First-principles data

Task: estimate the PET-OMat-S (machine-learned potential) result for KInW2O8 [P-3m1].
Answer: stiffness matrix element C44 13.02 GPa, Poisson's ratio (Hill) 0.261, longitudinal acoustic velocity (polycrystalline average) 3.369 km s⁻¹, transverse sound velocity v_t of the polycrystalline aggregate 1.915 km s⁻¹ and Debye temperature derived from elastic moduli 237.3 K

Task: estimate the hybrid DFT (HSE06) result for RuCo2Ga [Fm-3m].
Answer: stiffness matrix element C44 125.1 GPa, highest spin magnetic moment among all atomic sites 1.850 μB and Poisson's ratio (Hill) 0.275

Q: What does hybrid DFT (HSE06) give for MgPtSi [F-43m]?
A: The stiffness matrix element C44 is 28.71 GPa, the Poisson's ratio (Hill) is 0.387, the longitudinal acoustic velocity (polycrystalline average) is 4.514 km s⁻¹, the transverse sound velocity v_t of the polycrystalline aggregate is 1.940 km s⁻¹ and the Debye temperature derived from elastic moduli is 252.1 K.

Task: estimate the PET-OMat-S (machine-learned potential) result for CsLiSe [P4/nmm].
Answer: stiffness matrix element C44 9.76 GPa, Poisson's ratio (Hill) 0.232, longitudinal acoustic velocity (polycrystalline average) 2.786 km s⁻¹, transverse sound velocity v_t of the polycrystalline aggregate 1.645 km s⁻¹ and Debye temperature derived from elastic moduli 174.6 K